Simulation summary

crystal, symmetry, case, theory, remark, formation energy [eV]
Ca2Ga7Ge, P-4m2, "neutral V_Ca defect, vs. pure elements, 30 atoms/cell", HSE06, doubtful: it includes the strain energy of another functional's geometry, 2.0
YPdAs, P31m, "neutral Y vacancy, 27-atom cell, from the pure elements", MACE-MPA-0 (machine-learned potential), -, 3.1
Nb14RuPt, Cmmm, "neutral Pt_Nb defect (site 2 of 6), vs. pure elements, 32 atoms/cell", HSE06, doubtful: it includes the strain energy of another functional's geometry, -1.8
Ta5WAl2C4, P-3m1, "neutral Ta_i defect, vs. pure elements, 48 atoms/cell", HSE06, doubtful: it includes the strain energy of another functional's geometry, 2.5
Nb5C2, P-1, "neutral Nb vacancy (site 2 of 3), 28-atom cell, C-rich", PET-OMat-S (machine-learned potential), -, 2.8
Zr4CoNi, I422, "neutral Co_Ni defect, vs. pure elements, 24 atoms/cell", HSE06, doubtful: it includes the strain energy of another functional's geometry, 0.8
Rh3Pt, Pm-3m, "neutral Rh vacancy, 32-atom cell, Pt-rich", r2SCAN, -, 1.4
Ga2B5N6As, Cm, "neutral V_N defect (site 4 of 6), vs. pure elements, 42 atoms/cell", r2SCAN, -, 2.4
MgFeIr2, Fm-3m, "neutral V_Fe defect, vs. pure elements, 32 atoms/cell", r2SCAN, -, 3.8
SrInClBr2, P21/m, "neutral In_Br defect (4-fold site), vs. pure elements, 30 atoms/cell", r2SCAN, "doubtful: the cell, or its vacuum, may be too small for this result", 3.6
LaRh6In5, Cmmm, "neutral V_Rh defect (14-fold site), vs. pure elements, 36 atoms/cell", r2SCAN, -, 0.7
In2Ga5AlP8, P3m1, "neutral P vacancy (site 3 of 8), 48-atom cell, from the pure elements", MACE-MPA-0+D3(BJ) (machine-learned potential), -, 0.8
Sc3PtGa5, P-62m, "neutral Pt_Sc defect, vs. pure elements, 27 atoms/cell", r2SCAN, -, 2.2
FrAgF5, C2/m, "neutral F vacancy (site 2 of 3), 28-atom cell, from the pure elements", PET-MAD-S 1.6 (machine-learned potential), -, 1.3
Hf4NiAl, P4/mcc, "neutral Ni-on-Al antisite, 24-atom cell, from the pure elements", HSE06, doubtful: it includes the strain energy of another functional's geometry, 0.5
Y2SSe2, Immm, "neutral Se-on-S antisite, 35-atom cell, from the pure elements", r2SCAN, -, 0.3
Pt3NiCuAl7, Amm2, "neutral Pt vacancy (next to 7 Al and 1 Ni), 24-atom cell, from the pure elements", MACE-MPA-0 (machine-learned potential), -, 3.2
Hf9In2Al, P4/mmm, "neutral H_i defect, vs. pure elements, 24 atoms/cell", optB88-vdW, doubtful: it includes the strain energy of another functional's geometry, -0.5
Ca3La2, R-3m, "neutral H_i defect, Ca-rich environment, 35 atoms per supercell", r2SCAN, -, -0.8
PbCd2Se3, C2/c, "neutral F_i defect, vs. pure elements, 36 atoms/cell", SevenNet-0+D3(BJ) (machine-learned potential), -, -2.0
K2MgSnTe4, I-42m, "neutral K vacancy, 32-atom cell, from the pure elements", PBEsol, doubtful, 2.8
Sc4InN3, P63/mmc, "neutral Sc interstitial, 48-atom cell, from the pure elements", PBEsol, -, 2.6
Y4FeGe8, Pmm2, "neutral Ge_i defect, vs. pure elements, 26 atoms/cell", r2SCAN, -, 0.8
ScCu9In2, C2/m, "neutral Cu_In defect, vs. pure elements, 36 atoms/cell", PET-OMAD-S (machine-learned potential), -, 0.7
Mo4SSe5Te2, P1, "neutral V_Se defect (site 5 of 5), vs. pure elements, 24 atoms/cell", r2SCAN, doubtful: it includes the strain energy of another functional's geometry, 3.1
ZnTiNb2O8, P2, "neutral V_O defect (site 3 of 4), vs. pure elements, 24 atoms/cell", WC, doubtful: it includes the strain energy of another functional's geometry, 5.7
Cu2GeSeTe2, Cmc21, "neutral V_Te defect, vs. pure elements, 36 atoms/cell", r2SCAN, -, 1.3
RuI3 (ruthenium(III) iodide), P-31m, "neutral V_I defect, I-rich environment, 24 atoms per supercell", PET-OMat-S (machine-learned potential), doubtful: it includes the strain energy of another functional's geometry, 1.8
Rb3NbSe3Te, R3m, "neutral Te_Se defect, vs. pure elements, 32 atoms/cell", SCAN+rVV10, doubtful: it includes the strain energy of another functional's geometry, 0.7
Na2UF6, P321, "neutral Na vacancy, 27-atom cell, from the pure elements", PBEsol, -, 2.4
Hf2Zr2NbS10, P3m1, "neutral V_Hf defect (site 1 of 2), vs. pure elements, 45 atoms/cell", r2SCAN, doubtful: it includes the strain energy of another functional's geometry, 7.8
Ag5F3Br2, C2/m, "neutral V_Ag defect (4-fold site), vs. pure elements, 30 atoms/cell", PBEsol, -, 0.3